Calculated properties

rock-salt LiBr (space group Fm-3m) was studied in r2SCAN+U, where its total magnetic moment per atom equals 0.00 μB/atom.